Calculated properties

The threading dislocation of pure edge character (Burgers vector a) in AlN (P63mc) (Burgers vector 1/3⟨11-20⟩, line along [0001], glide plane (1-100), core structure: open 10 ring, dipole array with cores 18 Å apart) was studied in r2SCAN (remark: this method missed its lab check; depends a little on where the elastic correction puts the line; microscopy shows another core structure; its two lowest structures tie in other cells; the structures' cores lie at unlike spacings), where its ΔE_core per unit dislocation length, referenced to the core configuration most stable in r2SCAN equals 0.148 eV/Å.

a Ni adatom on W(110) was studied in transition-state theory on r2SCAN+rVV10 (remark: this method missed its lab check on barriers), where its jump rate per path along the easiest diffusion direction at 25 °C equals 4600 s⁻¹, its jump rate per path along the easiest diffusion direction at 100 °C equals 220000 s⁻¹, its jump rate per path along the easiest diffusion direction at 250 °C equals 1.7e+07 s⁻¹ and its jump rate per path along the easiest diffusion direction at 400 °C equals 2e+08 s⁻¹.